DFT results

* rock-salt SrO [Fm-3m], at 4 GPa: AM05 mean electron mass 0.50 m_e; vs expt.: SrO (Fm-3m) at ambient pressure: electron mass = 0.77 m_e (polaron, Hall mobility)
* ordered Sc₀.₅In₀.₅N [P4/nmm, No. 129]: SCAN mean electron mass 0.35 m_e
* Li₂AgBiF₆ [R3, No. 146]: DFT-PBEsol mean electron mass 0.86 m_e
* B₄PAsSb₂ [Pmm2, No. 25]: DFT-r2SCAN mean electron mass 0.33 m_e
* SnAsS₃ [R3̄, No. 148]: mBEEF mean electron mass 0.55 m_e
* HgAlSbTe [R3m, No. 160]: TASK mean electron mass 0.08 m_e
* Lu₂HfO₅ [Cmcm, No. 63]: DFT-r2SCAN mean electron mass 0.47 m_e
* YInAl₂N₄ [I4̄, No. 82]: MS1 mean electron mass 0.25 m_e
* AlNbO₄ [P2/c, No. 13]: OFR2 mean electron mass 1.40 m_e
* Zn₂SiO₄ [I4̄2m, No. 121]: mBEEF mean electron mass 0.38 m_e
* In₄GaP₃As₂ [Imm2, No. 44]: DFT-r2SCAN mean electron mass 0.05 m_e
* Hf₄ZrS₅Se₅ [P3m1, No. 156]: rVV10 (remark: doubtful: the gap is so narrow that the bands may be inverted) mean electron mass 0.63 m_e
* Na₂SrPbCl₆ [R3, No. 146]: DFT (LDA) mean electron mass 1.18 m_e
* Cs₃Br₂Cl [Cmcm, No. 63]: DFT-PBEsol mean electron mass 0.38 m_e
* ordered Al₀.₅In₁.₅S₃ [Cm, No. 8]: DFT-r2SCAN mean electron mass 0.33 m_e
* Mg₂CdZn₃O₆ [P3m1, No. 156]: mTASK mean electron mass 0.33 m_e
* RaCaPd₂O₆ [P3m1, No. 156]: r2SCAN+D3(BJ) mean electron mass 2.62 m_e
* Sr₃PbO₄ [Pm3̄m, No. 221]: DFT-PBEsol mean electron mass 0.31 m_e
* Li₂ZnBr₂Cl₂ [Cmm2, No. 35]: vdW-DF-cx mean electron mass 0.40 m_e
* Hf2HgI2Br2 [C2/m]: DFT-r2SCAN (remark: doubtful) mean electron mass 0.59 m_e
* KBiSTe [R3m, No. 160]: DFT-r2SCAN mean electron mass 0.20 m_e
* Be₂CuAlTe₄ [I4̄2m, No. 121]: DFT-PBEsol mean electron mass 0.38 m_e
* SrAg2SiTe4 [I222]: DFT-HSE06 mean electron mass 0.33 m_e
* SrMgF4 [I41/a]: DFT-HSE06 mean electron mass 0.53 m_e